{"compound": "elementary step SiHOCH(CH2N(CH3)2)(CH3)* → dmap* + SiH* on NiSi(111) with Ni/Si termination", "system": "dmap: 1-dimethylamino-2-propoxide", "method": "rev-vdW-DF2", "remark": "the saddle has no imaginary mode on a rigid slab; the barrier may be too low, as DFT didn't follow the whole path", "d(O–Si) at the transition state for the bond being cleaved [Å]": 2.15, "net Bader charge of the adsorbate at the transition state [e]": -0.52, "zero-point energy correction to the forward activation energy [eV]": -0.02}